Calculated properties

1. cubic SrCdNi6O8 (Pm-3): HSE06 hybrid DFT (remark: doubtful: it includes the strain energy of another functional's geometry) energy relative to the composition-weighted average of CdNi3O4 and SrNi3O4 in their Pm-3n forms -5.690 meV/atom